Calculated properties

Within r²SCAN, an In atom (bonded to 6 O; 3.95 Å from the defect) at an O vacancy (charge +2; the missing O was bonded to 1 In, 1 Ga and 1 Zn; nearest metals In at 2.1 Å, Zn at 2.2 Å, Ga at 2.4 Å, Zn at 2.9 Å and Zn at 3.0 Å) in a-InGaZnO$_{4}$ (remark: not checked against measurements; a learned potential made the glass; without the cell's charged background, about 0.2 eV higher per unit of positive charge; with the core hole its sign may differ) is found to have an In 1s XPS binding energy shift (initial-state approximation) referenced to the mean of all In sites in the defect-free film of 0.23 eV and an In 1s binding energy shift without final-state effects, relative to the same atom in the absence of the defect of -0.21 eV. Within r²SCAN, an In atom (neighbours O at 2.13, 2.19, 2.20 and 2.23 Å; H at 1.76 Å; nearest metal In at 3.26 Å; 1.76 Å from the defect) at an O vacancy holding one H (charge -1; as H on metal; the missing O was bonded to 3 In; nearest metals In at 2.1 Å, In at 2.4 Å, In at 2.5 Å, In at 3.2 Å and In at 3.6 Å) in a-In$_{2}$O$_{3}$ (remark: not checked against measurements; a learned potential made the glass; it may ionize in a larger cell; metals trap two of the electrons, and in HSE06 such forms are almost never as stable as charge +1; includes a lasting rearrangement of the glass; without the cell's charged background, about 0.2 eV higher per unit of positive charge; with the core hole its sign may differ) is found to have an In 1s XPS binding energy shift (initial-state approximation) referenced to the mean of all In sites in the defect-free film of 0.41 eV and an In 1s binding energy shift without final-state effects, relative to the same atom in the absence of the defect of 0.02 eV. Within r²SCAN, an In atom (bonded to 6 O; 3.83 Å from the defect) at an O vacancy holding two H (charge 0; as two H on metals; the missing O was bonded to 2 In and 2 Ga; nearest metals Ga at 2.1 Å, In at 2.1 Å, Ga at 2.2 Å, In at 2.5 Å and Ga at 3.3 Å) in amorphous In-Ga-O with In:Ga = 3:1 (remark: not checked against measurements; a learned potential made the glass; with the core hole its sign may differ) is found to have an In 1s XPS binding energy shift (initial-state approximation) referenced to the mean of all In sites in the defect-free film of -0.50 eV and an In 1s binding energy shift without final-state effects, relative to the same atom in the absence of the defect of 0.05 eV. An In atom (bonded to 5 O; 2.69 Å from the defect) at an O vacancy (charge +2; the missing O was bonded to 3 In and 1 Zn; nearest metals In at 2.2 Å, In at 2.6 Å, Zn at 2.7 Å, In at 2.7 Å and In at 3.3 Å) in amorphous indium gallium zinc oxide with an atomic ratio of In:Ga:Zn = 2:1:1 was studied in r²SCAN (remark: not checked against measurements; a learned potential made the glass; includes a lasting rearrangement of the glass; without the cell's charged background, about 0.2 eV higher per unit of positive charge; with the core hole its sign may differ), where its In 1s XPS binding energy shift (initial-state approximation) referenced to the mean of all In sites in the defect-free film equals 0.14 eV and its In 1s binding energy shift without final-state effects, relative to the same atom in the absence of the defect equals 0.26 eV. Within r²SCAN, an In atom (bonded to 5 O; to 6 O without the defect; 3.99 Å from the defect) at an O vacancy (charge +2; the missing O was bonded to 1 In, 2 Ga and 1 Zn; nearest metals In at 2.2 Å, Ga at 2.2 Å, Ga at 2.4 Å, Zn at 3.1 Å and Ga at 3.2 Å) in amorphous indium gallium zinc oxide with an atomic ratio of In:Ga:Zn = 4:2:3 (remark: not checked against measurements; a learned potential made the glass; the structure isn't a minimum in HSE06; without the cell's charged background, about 0.2 eV higher per unit of positive charge; with the core hole its sign may differ) is found to have an In 1s XPS binding energy shift (initial-state approximation) referenced to the mean of all In sites in the defect-free film of 0.42 eV and an In 1s binding energy shift without final-state effects, relative to the same atom in the absence of the defect of 0.36 eV. Within r²SCAN, an In atom (bonded to 4 O; 3.56 Å from the defect) at an O vacancy holding one H (charge -1; as H on metal; the missing O was bonded to 3 In and 1 Ga; nearest metals In at 1.7 Å, Ga at 2.2 Å, In at 2.2 Å, Ga at 2.5 Å and Ga at 3.5 Å) in amorphous In-Ga-O with In:Ga = 2:1 (remark: not checked against measurements; a learned potential made the glass; metals trap two of the electrons, and in HSE06 such forms are almost never as stable as charge +1; without the cell's charged background, about 0.2 eV higher per unit of positive charge; with the core hole its sign may differ) is found to have an In 1s XPS binding energy shift (initial-state approximation) referenced to the mean of all In sites in the defect-free film of 0.46 eV and an In 1s binding energy shift without final-state effects, relative to the same atom in the absence of the defect of 0.16 eV. Within r²SCAN, an In atom (bonded to 7 O; to 6 O without the defect; 2.89 Å from the defect) at interstitial H (charge -1; as a hydroxyl; nearest metals Ga at 2.7 Å, Zn at 2.7 Å, In at 2.9 Å, In at 2.9 Å and In at 3.1 Å) in amorphous indium gallium zinc oxide with an atomic ratio of In:Ga:Zn = 2:2:1 (remark: not checked against measurements; a learned potential made the glass; metals trap two of the electrons, and in HSE06 such forms are almost never as stable as charge +1; without the cell's charged background, about 0.2 eV higher per unit of positive charge; with the core hole its sign may differ) is found to have an In 1s XPS binding energy shift (initial-state approximation) referenced to the mean of all In sites in the defect-free film of 0.03 eV and an In 1s binding energy shift without final-state effects, relative to the same atom in the absence of the defect of -0.09 eV. An In atom (bonded to 5 O; 3.61 Å from the defect) at an O vacancy (charge +2; the missing O was bonded to 1 In and 2 Ga; nearest metals Ga at 2.0 Å, In at 2.1 Å, Ga at 2.3 Å, Zn at 2.7 Å and In at 3.4 Å) in amorphous indium gallium zinc oxide with an atomic ratio of In:Ga:Zn = 3:1:1 was studied in r²SCAN (remark: not checked against measurements; a learned potential made the glass; without the cell's charged background, about 0.2 eV higher per unit of positive charge; with the core hole its sign may differ), where its In 1s XPS binding energy shift (initial-state approximation) referenced to the mean of all In sites in the defect-free film equals 0.36 eV and its In 1s binding energy shift without final-state effects, relative to the same atom in the absence of the defect equals -0.10 eV. Within r²SCAN, an In atom (bonded to 5 O; 3.83 Å from the defect) at an O vacancy holding two H (charge +2; as one H on metal and a hydroxyl; the missing O was bonded to 4 Zn; nearest metals Zn at 2.0 Å, Zn at 2.3 Å, Zn at 2.3 Å, Zn at 2.3 Å and Zn at 3.5 Å) in amorphous In-Ga-Zn oxide (In:Ga:Zn = 1:1:4) (remark: not checked against measurements; a learned potential made the glass; without the cell's charged background, about 0.2 eV higher per unit of positive charge; with the core hole its sign may differ) is found to have an In 1s XPS binding energy shift (initial-state approximation) referenced to the mean of all In sites in the defect-free film of 0.00 eV and an In 1s binding energy shift without final-state effects, relative to the same atom in the absence of the defect of -0.08 eV. An In atom (bonded to 6 O; 3.88 Å from the defect) at interstitial H (charge -1; as H on metal; nearest metals Zn at 1.8 Å, In at 1.9 Å, Zn at 2.0 Å, Zn at 3.0 Å and In at 3.1 Å) in amorphous In-Zn-O with In:Zn = 1:1 was studied in r²SCAN (remark: not checked against measurements; a learned potential made the glass; it may ionize in a larger cell; usually not the lowest form at this charge; without the cell's charged background, about 0.2 eV higher per unit of positive charge; with the core hole its sign may differ), where its In 1s XPS binding energy shift (initial-state approximation) referenced to the mean of all In sites in the defect-free film equals 0.10 eV and its In 1s binding energy shift without final-state effects, relative to the same atom in the absence of the defect equals 0.04 eV. Within r²SCAN, an In atom (bonded to 4 O; to 5 O without the defect; 2.71 Å from the defect) at an O vacancy (charge +2; the missing O was bonded to 3 In and 1 Zn; nearest metals Zn at 2.3 Å, In at 2.3 Å, In at 2.4 Å, In at 2.7 Å and Zn at 3.1 Å) in amorphous indium gallium zinc oxide with an atomic ratio of In:Ga:Zn = 10:1:1 (remark: not checked against measurements; a learned potential made the glass; without the cell's charged background, about 0.2 eV higher per unit of positive charge; with the core hole its sign may differ) is found to have an In 1s XPS binding energy shift (initial-state approximation) referenced to the mean of all In sites in the defect-free film of 0.93 eV and an In 1s binding energy shift without final-state effects, relative to the same atom in the absence of the defect of 0.57 eV. An In atom (bonded to 5 O; 3.44 Å from the defect) at an O vacancy holding one H (charge +1; as H on metal; the missing O was bonded to 3 In; nearest metals In at 2.0 Å, In at 2.2 Å, In at 2.5 Å, Ga at 3.4 Å and In at 3.4 Å) in amorphous In-Ga oxide (In:Ga = 1:1) was studied in r²SCAN (remark: not checked against measurements; a learned potential made the glass; without the cell's charged background, about 0.2 eV higher per unit of positive charge; with the core hole its sign may differ), where its In 1s XPS binding energy shift (initial-state approximation) referenced to the mean of all In sites in the defect-free film equals 0.34 eV and its In 1s binding energy shift without final-state effects, relative to the same atom in the absence of the defect equals 0.27 eV. Within r²SCAN, an In atom (bonded to 5 O; 3.99 Å from the defect) at an O vacancy holding one H (charge +1; as H on metal; the missing O was bonded to 1 In, 1 Ga and 2 Zn; nearest metals Zn at 2.0 Å, Zn at 2.0 Å, In at 2.5 Å, Ga at 2.9 Å and Ga at 3.2 Å) in amorphous indium gallium zinc oxide with an atomic ratio of In:Ga:Zn = 3:1:2 (remark: not checked against measurements; a learned potential made the glass; without the cell's charged background, about 0.2 eV higher per unit of positive charge; with the core hole its sign may differ) is found to have an In 1s XPS binding energy shift (initial-state approximation) referenced to the mean of all In sites in the defect-free film of 0.35 eV and an In 1s binding energy shift without final-state effects, relative to the same atom in the absence of the defect of -0.09 eV. An In atom (bonded to 6 O; 3.91 Å from the defect) at interstitial H (charge +1; as a hydroxyl; nearest metals In at 2.3 Å, In at 2.5 Å, In at 2.6 Å, Ga at 2.6 Å and In at 3.2 Å) in amorphous In-Ga-Zn oxide (In:Ga:Zn = 5:1:3) was studied in r²SCAN (remark: not checked against measurements; a learned potential made the glass; without the cell's charged background, about 0.2 eV higher per unit of positive charge; with the core hole its sign may differ), where its In 1s XPS binding energy shift (initial-state approximation) referenced to the mean of all In sites in the defect-free film equals 0.43 eV and its In 1s binding energy shift without final-state effects, relative to the same atom in the absence of the defect equals 0.04 eV. An In atom (bonded to 6 O; 3.81 Å from the defect) at an O vacancy (charge +2; the missing O was bonded to 1 In and 2 Ga; nearest metals Ga at 1.7 Å, Ga at 2.1 Å, In at 2.8 Å, Zn at 3.0 Å and Ga at 3.4 Å) in amorphous indium gallium zinc oxide with an atomic ratio of In:Ga:Zn = 1:4:1 was studied in r²SCAN (remark: not checked against measurements; a learned potential made the glass; without the cell's charged background, about 0.2 eV higher per unit of positive charge; with the core hole its sign may differ), where its In 1s XPS binding energy shift (initial-state approximation) referenced to the mean of all In sites in the defect-free film equals -0.37 eV and its In 1s binding energy shift without final-state effects, relative to the same atom in the absence of the defect equals -0.09 eV. Within r²SCAN, an In atom (neighbours O at 2.13, 2.14, 2.16, 2.21, 2.22 and 2.38 Å; nearest metal Zn at 3.02 Å) in amorphous In-Zn oxide (In:Zn = 1:3) (defect-free, quenched sample 2) (remark: not checked against measurements; a learned potential made the glass) is found to have an In 1s XPS binding energy shift (initial-state approximation) referenced to the mean of all In sites in the defect-free film of -0.22 eV. An In atom (bonded to 4 O and 1 H; to 6 O without the defect; 1.81 Å from the defect) at an O vacancy holding one H (charge -1; as H on metal; the missing O was bonded to 1 In, 1 Ga and 1 Zn; nearest metals In at 2.0 Å, Zn at 2.1 Å, Ga at 2.6 Å, Ga at 3.2 Å and Zn at 3.5 Å) in amorphous In-Ga-Zn oxide (In:Ga:Zn = 1:2:1) was studied in r²SCAN (remark: not checked against measurements; a learned potential made the glass; metals trap two of the electrons, and in HSE06 such forms are almost never as stable as charge +1; includes a lasting rearrangement of the glass; without the cell's charged background, about 0.2 eV higher per unit of positive charge; with the core hole its sign may differ), where its In 1s XPS binding energy shift (initial-state approximation) referenced to the mean of all In sites in the defect-free film equals 0.10 eV and its In 1s binding energy shift without final-state effects, relative to the same atom in the absence of the defect equals 0.17 eV. Within r²SCAN, an In atom (bonded to 5 O; 3.52 Å from the defect) at an O vacancy holding one H (charge -1; as H on metal; the missing O was bonded to 1 In, 1 Ga and 1 Zn; nearest metals Ga at 1.6 Å, In at 2.2 Å, Zn at 2.9 Å, In at 3.3 Å and In at 3.5 Å) in amorphous In-Ga-Zn oxide (In:Ga:Zn = 5:1:6) (remark: not checked against measurements; a learned potential made the glass; it may ionize in a larger cell; metals trap two of the electrons, and in HSE06 such forms are almost never as stable as charge +1; without the cell's charged background, about 0.2 eV higher per unit of positive charge; with the core hole its sign may differ) is found to have an In 1s XPS binding energy shift (initial-state approximation) referenced to the mean of all In sites in the defect-free film of -0.01 eV and an In 1s binding energy shift without final-state effects, relative to the same atom in the absence of the defect of 0.04 eV. Within r²SCAN, an In atom (neighbours O at 2.06, 2.15, 2.17, 2.37 and 2.44 Å; H at 1.81 Å; nearest metal Zn at 3.13 Å; 1.81 Å from the defect) at an O vacancy holding two H (charge 0; as two H on metals; the missing O was bonded to 4 In; nearest metals In at 2.1 Å, In at 2.2 Å, In at 2.7 Å, In at 3.0 Å and In at 3.5 Å) in amorphous In-Zn oxide (In:Zn = 2:1) (remark: not checked against measurements; a learned potential made the glass; the structure isn't a minimum in HSE06; with the core hole its sign may differ) is found to have an In 1s XPS binding energy shift (initial-state approximation) referenced to the mean of all In sites in the defect-free film of -0.22 eV and an In 1s binding energy shift without final-state effects, relative to the same atom in the absence of the defect of 0.04 eV. An In atom (bonded to 6 O; 3.69 Å from the defect) at interstitial H (charge -1; as H on metal; nearest metals In at 2.0 Å, In at 2.0 Å, In at 2.7 Å, In at 3.1 Å and In at 3.2 Å) in amorphous In-Zn oxide (In:Zn = 5:1) was studied in r²SCAN (remark: not checked against measurements; a learned potential made the glass; usually not the lowest form at this charge; includes a lasting rearrangement of the glass; without the cell's charged background, about 0.2 eV higher per unit of positive charge; with the core hole its sign may differ), where its In 1s XPS binding energy shift (initial-state approximation) referenced to the mean of all In sites in the defect-free film equals 0.12 eV and its In 1s binding energy shift without final-state effects, relative to the same atom in the absence of the defect equals -0.03 eV.